{"formula": "ordered CdTe0.75S0.25", "sg": "No. 221", "xc": "PET-OMat-S (machine-learned potential)", "bulk modulus [GPa]": 49}
{"formula": "Sn2Ge2Se3Te", "sg": "Pm", "xc": "LDA", "bulk modulus [GPa]": 36}
{"formula": "indium gallium aluminum antimonide InGa2AlSb4", "sg": "No. 8", "xc": "PBE", "bulk modulus [GPa]": 43}
{"formula": "Na4HF3", "sg": "No. 221", "xc": "PBEsol", "bulk modulus [GPa]": 43}